Formula	Space group	Theory	Theoretical bandgap [eV]
Rb3RhClF5	Cm	HSE06 hybrid DFT	4.27